First-principles data

[G0W0 from r2SCAN] Y4ZrSi3 (space group P-31m): τ_e at 2 eV (G₀W₀) = 4.5 fs, single-shot GW inelastic MFP of excited electrons at 2 eV = 1.1 nm, single-shot GW inelastic MFP of excited electrons at 5 eV = 0.3 nm, inelastic lifetime τ of 2 eV holes in the G0W0 approximation = 4.6 fs, hole IMFP at 2 eV (G0W0) = 1.0 nm
[G0W0 from r2SCAN] Mo-Ru compound Mo₃Ru (space group Pm3̄n, cubic): τ_e at 2 eV (G₀W₀) = 6.6 fs, single-shot GW inelastic MFP of excited electrons at 2 eV = 2.55 nm, single-shot GW inelastic MFP of excited electrons at 5 eV = 1.1 nm, inelastic lifetime τ of 2 eV holes in the G0W0 approximation = 8.4 fs, hole IMFP at 2 eV (G0W0) = 2.2 nm
[G0W0 from r2SCAN] In3Te2Se2 (space group C2/m): τ_e at 2 eV (G₀W₀) = 5.5 fs, single-shot GW inelastic MFP of excited electrons at 2 eV = 2.3 nm, single-shot GW inelastic MFP of excited electrons at 5 eV = 1.7 nm, inelastic lifetime τ of 2 eV holes in the G0W0 approximation = 7.3 fs, hole IMFP at 2 eV (G0W0) = 3.5 nm
[G0W0 from r2SCAN] Pd₅InSe (palladium indium selenide) (space group P4/mmm, tetragonal): τ_e at 2 eV (G₀W₀) = 7.5 fs, single-shot GW inelastic MFP of excited electrons at 2 eV = 4.9 nm, single-shot GW inelastic MFP of excited electrons at 5 eV = 1.7 nm, inelastic lifetime τ of 2 eV holes in the G0W0 approximation = 7.9 fs, hole IMFP at 2 eV (G0W0) = 1.5 nm
[G0W0 from r2SCAN] Hf₄N₃ (hafnium nitride) (space group R3m, rhombohedral): τ_e at 2 eV (G₀W₀) = 7.5 fs, single-shot GW inelastic MFP of excited electrons at 2 eV = 2.95 nm, single-shot GW inelastic MFP of excited electrons at 5 eV = 0.8 nm, inelastic lifetime τ of 2 eV holes in the G0W0 approximation = 2.6 fs, hole IMFP at 2 eV (G0W0) = 0.9 nm
[G0W0 from r2SCAN] FeSi-type AlPd: τ_e at 2 eV (G₀W₀) = 15.9 fs, single-shot GW inelastic MFP of excited electrons at 2 eV = 10.1 nm, single-shot GW inelastic MFP of excited electrons at 5 eV = 3.6 nm, inelastic lifetime τ of 2 eV holes in the G0W0 approximation = 12.4 fs, hole IMFP at 2 eV (G0W0) = 4.1 nm
[G0W0 from r2SCAN] MgNi4Al8 (space group I4/mmm): τ_e at 2 eV (G₀W₀) = 13.4 fs, single-shot GW inelastic MFP of excited electrons at 2 eV = 7.9 nm, single-shot GW inelastic MFP of excited electrons at 5 eV = 2.2 nm, inelastic lifetime τ of 2 eV holes in the G0W0 approximation = 7.8 fs, hole IMFP at 2 eV (G0W0) = 1.4 nm
[G0W0 from r2SCAN] V3Sb (space group Pm-3m): τ_e at 2 eV (G₀W₀) = 4.2 fs, single-shot GW inelastic MFP of excited electrons at 2 eV = 1.0 nm, single-shot GW inelastic MFP of excited electrons at 5 eV = 0.9 nm, inelastic lifetime τ of 2 eV holes in the G0W0 approximation = 3.7 fs, hole IMFP at 2 eV (G0W0) = 1.0 nm
[G0W0 from r2SCAN] HfTa₃C₂ (hafnium tantalum carbide) (space group P3̄m1, trigonal): τ_e at 2 eV (G₀W₀) = 10.1 fs, single-shot GW inelastic MFP of excited electrons at 2 eV = 5.0 nm, single-shot GW inelastic MFP of excited electrons at 5 eV = 0.7 nm, inelastic lifetime τ of 2 eV holes in the G0W0 approximation = 3.9 fs, hole IMFP at 2 eV (G0W0) = 1.1 nm
[G0W0 from r2SCAN] ScSi (scandium monosilicide) (space group Pnma, orthorhombic): τ_e at 2 eV (G₀W₀) = 5.9 fs, single-shot GW inelastic MFP of excited electrons at 2 eV = 2.03 nm, single-shot GW inelastic MFP of excited electrons at 5 eV = 0.4 nm, inelastic lifetime τ of 2 eV holes in the G0W0 approximation = 7.1 fs, hole IMFP at 2 eV (G0W0) = 2.3 nm
[G0W0 from r2SCAN] Cu-In compound CuIn₄ (space group Im3̄m, cubic): τ_e at 2 eV (G₀W₀) = 9.3 fs, single-shot GW inelastic MFP of excited electrons at 2 eV = 12.4 nm, single-shot GW inelastic MFP of excited electrons at 5 eV = 3.2 nm, inelastic lifetime τ of 2 eV holes in the G0W0 approximation = 7.1 fs, hole IMFP at 2 eV (G0W0) = 5.1 nm
[G0W0 from r2SCAN] Mg-In-Sn compound Mg₂InSn₃ (space group Cmmm, orthorhombic), start: r²SCAN: τ_e at 2 eV (G₀W₀) = 10.4 fs, single-shot GW inelastic MFP of excited electrons at 2 eV = 10.4 nm, inelastic lifetime τ of 2 eV holes in the G0W0 approximation = 8.8 fs, hole IMFP at 2 eV (G0W0) = 8.9 nm, single-shot GW inelastic MFP of excited electrons at 5 eV = 2.3 nm
[G0W0 from r2SCAN] BiIn₂Te₃ (bismuth indium telluride) (space group Immm, orthorhombic): τ_e at 2 eV (G₀W₀) = 7.9 fs, single-shot GW inelastic MFP of excited electrons at 2 eV = 8.3 nm, single-shot GW inelastic MFP of excited electrons at 5 eV = 1.93 nm, inelastic lifetime τ of 2 eV holes in the G0W0 approximation = 9.5 fs, hole IMFP at 2 eV (G0W0) = 6.5 nm
[G0W0 from r2SCAN] Sc3TaN4 (space group Cmmm): τ_e at 2 eV (G₀W₀) = 5.9 fs, single-shot GW inelastic MFP of excited electrons at 2 eV = 3.6 nm, single-shot GW inelastic MFP of excited electrons at 5 eV = 1.0 nm, inelastic lifetime τ of 2 eV holes in the G0W0 approximation = 5.1 fs, hole IMFP at 2 eV (G0W0) = 3.5 nm
[G0W0 from r2SCAN] HfZrN2 (space group P4/mmm): τ_e at 2 eV (G₀W₀) = 7.5 fs, single-shot GW inelastic MFP of excited electrons at 2 eV = 6.7 nm, single-shot GW inelastic MFP of excited electrons at 5 eV = 1.3 nm, inelastic lifetime τ of 2 eV holes in the G0W0 approximation = 6.9 fs, hole IMFP at 2 eV (G0W0) = 6.7 nm
[G0W0 from r2SCAN] Mg-Ag-Al compound MgAg₅Al₂ (space group Immm, orthorhombic): τ_e at 2 eV (G₀W₀) = 10.1 fs, single-shot GW inelastic MFP of excited electrons at 2 eV = 9.6 nm, single-shot GW inelastic MFP of excited electrons at 5 eV = 2.9 nm, inelastic lifetime τ of 2 eV holes in the G0W0 approximation = 6.9 fs, hole IMFP at 2 eV (G0W0) = 6.0 nm